DFT results

At the r2SCAN level, In1 La1 Y1 (P6<sub>3</sub>/mmc, hexagonal) shows a ⟨μ<sub>spin</sub>(La)⟩ including induced moments of 0.64 Bohr magnetons and a ⟨μ<sub>spin</sub>(Y)⟩ including induced moments of 0.36 Bohr magnetons.